transition-state theory on rev-vdW-DF2//r2SCAN+rVV10 run on clean Ru(0001) surface, reaction Ru(tmm)(CO)3 → Ru(tmm)(CO)2* + CO* (Ru(tmm)(CO)3 = tricarbonyl(trimethylenemethane)ruthenium) at a full inhibitor layer of (tert-butyl)(dimethylamino)dimethylsilane (bound by SiMe2(tBu)(NMe2) → SiC8H20N* + ½ H2; 1.9 per nm²), 1.57 nm² cell, gas at 10 Pa (remark: not checked against measurements; from a constrained structure, not a true saddle; the inhibitors move aside, over an unknown barrier; the rate leaves out the wait in a deeper state, so may be far too fast; the top may be a constrained point on the way into the layer; with estimated vibrations) finished: log10 of the net turnover frequency in s⁻¹ at 150 °C, neglecting competing reactions = -16.1, log10 of the net turnover frequency in s⁻¹ at 250 °C, neglecting competing reactions = -13.4, log10 of the net turnover frequency in s⁻¹ at 350 °C, neglecting competing reactions = -11.5
transition-state theory on HSE06-D3(BJ)//r2SCAN+rVV10 run on dried amorphous SiO2, with strained, exposed Si and 1.4 free OH per nm², reaction O-[C3H9Si]* + HfCl4 → O-HfCl3* + [C3H9Si]Cl at a full inhibitor layer of (dimethylamino)trimethylsilane (bound by SiMe3(NMe2) → SiC3H9* + C2H6N*; 0.7 per nm²), 1.45 nm² cell, gas at 10 Pa (remark: not checked against measurements; one patch of a glass that a learned potential made; the slab has a lower form; with estimated vibrations) finished: base-10 logarithm of the unimolecular rate constant from the adsorbed state in s⁻¹ at 250 °C = -8.9
transition-state theory on rev-vdW-DF2//r2SCAN+rVV10 (no better than guessing on published processes) run on bare copper(100) versus amorphous SiO2, OH coverage 4.1 nm⁻², initial uptake of tetrakis(ethylmethylamido)hafnium with no inhibitor, precursor at 10 Pa (remark: this method missed its lab check on sticking probabilities; first steps on ideal surfaces, not a film's selectivity; one patch of a glass that a learned potential made; the limits are for a further step that takes 1 s or no time; the slab has a lower form; this approach missed its lab check on selectivity; uptake on Cu(100) may be too high; uptake on SiO2 may be too high) finished: lower limit of log10 r_uptake(Cu(100)) − log10 r_uptake(SiO2) at 250 °C = -2.8, lower limit of log10 r_uptake(Cu(100)) − log10 r_uptake(SiO2) at 350 °C = -3.8
optB88-vdW//r2SCAN+rVV10 run on hydroxylated m-HfO2(-111) (2.3 terminal OH/nm², 2.3 bridging OH/nm²), reaction C4H9S* → C4H8 + S* + H* at a full inhibitor layer of butanethiol (bound by BuSH + OH* → C4H9S* + H2O; 3.8 per nm²), 1.31 nm² cell (remark: r2SCAN+rVV10 missed its lab check on layers' densities and losses) finished: activation barrier = 2.61 eV, ΔE_rxn to the adsorbed products = 1.82 eV, energy change of reaction, with the gaseous product released from the surface = 2.60 eV, energy cost of desorbing the volatile by-product = 0.78 eV
r2SCAN+rVV10 run on a-Al2O3 (7.2 OH/nm²), reaction O-H* + MoCl5 → O-MoCl4* + HCl at a full inhibitor layer of pinacolborane (bound by HBpin + H* → BC6H12O2* + H2; 2.7 per nm²), less one molecule per cell,, 1.11 nm² cell (remark: one patch of a glass that a learned potential made; the slab has a lower form) finished: r‡(H–Cl) for the reacting atoms = 1.61 Å, r‡(Mo–O) for the reacting atoms = 1.88 Å, r‡(O–H) for the reacting atoms = 1.12 Å, r‡(Mo–Cl) for the reacting atoms = 3.04 Å
r2SCAN+rVV10 run on bare CoSi2(111), ending in a Si-Co-Si trilayer, reaction HfCl4 → HfCl3* + Cl* at a full inhibitor layer of butanethiol (bound by BuSH → C4H9S* + H*; 3.6 per nm²), less one molecule per cell,, 1.10 nm² cell finished: Bader charge of the reacting Hf atom at the transition state = 2.25 e, Bader charge of the reacting Cl atom at the transition state = -0.77 e
optB88-vdW//r2SCAN+rVV10 run on pristine (100) surface of TiN, Mo(CO)6 adsorbed on a full inhibitor layer of benzenethiol (bound by PhSH → C6H5S* + ½ H2; 2.8 per nm²), 1.78 nm² cell (remark: not checked against measurements; its electronic state is in doubt) finished: molecular ΔE_ads (negative for binding) = -0.64 eV
transition-state theory on ωB97M-V//r2SCAN+rVV10 run on wurtzite ZnO(0001) surface hydroxylated with 5.6 OH/nm² at bridging sites, reaction O-[C3H9Si]* + HfCl4 → O-HfCl3* + [C3H9Si]Cl at a full inhibitor layer of (dimethylamino)trimethylsilane (bound by SiMe3(NMe2) + H* → SiC3H9* + C2H7N; 2.8 per nm²), less one molecule per cell,, 1.44 nm² cell, gas at 10 Pa (remark: not checked against measurements; an unconfirmed saddle; other bonds change too; the polar slab has an unscreened field; with estimated vibrations) finished: log10 of the net turnover frequency in s⁻¹ at 150 °C, neglecting competing reactions = -16.4, log10 of the net turnover frequency in s⁻¹ at 250 °C, neglecting competing reactions = -10.7, log10 of the net turnover frequency in s⁻¹ at 350 °C, neglecting competing reactions = -6.9